Computed values

GeF<sub>4</sub> in I-43m, #217
functional: r2SCAN
ρ: 3.15 g cm⁻³
energy above the convex hull of competing phases: -601 meV per atom
cohesive energy E<sub>c</sub>: 4.01 eV/atom
experiment: density = 3.148 g/cm³ (solid)

NiK<sub>2</sub>P<sub>2</sub> in Cmcm, #63
functional: r2SCAN
ρ: 2.71 g cm⁻³
energy above the convex hull of competing phases: -35 meV per atom
cohesive energy E<sub>c</sub>: 3.21 eV/atom

Zr2TiZn3 in R-3m
functional: r2SCAN
ρ: 6.76 g cm⁻³
energy above the convex hull of competing phases: 56 meV per atom
cohesive energy E<sub>c</sub>: 3.66 eV/atom
density of states at the Fermi level: 0.51 per eV per atom

matlockite-type PbBrF
functional: r²SCAN+rVV10
ρ: 7.74 g cm⁻³
energy above the convex hull of competing phases: -44 meV per atom
cohesive energy E<sub>c</sub>: 3.71 eV/atom

NiK<sub>2</sub>S<sub>2</sub> in Immm, #71
functional: r²SCAN+rVV10
ρ: 3.01 g cm⁻³
energy above the convex hull of competing phases: -13 meV per atom
cohesive energy E<sub>c</sub>: 3.62 eV/atom

OsTi<sub>2</sub> in I4/mmm, #139
functional: r2SCAN
ρ: 10.33 g cm⁻³
cohesive energy E<sub>c</sub>: 6.36 eV/atom
density of states at the Fermi level: 1.04 per eV per atom

WTl<sub>2</sub>O<sub>4</sub> in P-3m1, #164
functional: r2SCAN
ρ: 7.79 g cm⁻³
energy above the convex hull of competing phases: 10 meV per atom
cohesive energy E<sub>c</sub>: 5.11 eV/atom
experiment: WTl2O4 (hexagonal): density = 7.854 g/cm³

CuLiTe in P4/nmm, #129
functional: r²SCAN+rVV10
ρ: 5.84 g cm⁻³
energy above the convex hull of competing phases: 37 meV per atom
cohesive energy E<sub>c</sub>: 3.34 eV/atom